DFT results

## orthorhombic CaPt₅Si₃ (#63)
hybrid DFT (HSE06) results
calculated energy band gap: 0.00 eV

## Ba4As2O (P21/m)
r²SCAN+rVV10 results
calculated energy band gap: 0.91 eV

## orthorhombic Br₄CdCsRb (#40)
hybrid DFT (HSE06) results
calculated energy band gap: 4.75 eV

## K3NiNp2O9 (P-3m1)
hybrid DFT (HSE06) results
calculated energy band gap: 1.23 eV

## monoclinic Ge₂Se₆Tl₃U (#12)
r²SCAN+rVV10 results
calculated energy band gap: 1.01 eV

## C4H10Cl2S2Zn (P21/c)
hybrid DFT (HSE06) results
calculated energy band gap: 6.06 eV

## orthorhombic Eu₂In₄NiRh (#38)
DFT (r2SCAN) results
calculated energy band gap: 0.00 eV

## monoclinic BiKO₈Te₂ (#15)
hybrid DFT (HSE06) results
calculated energy band gap: 3.27 eV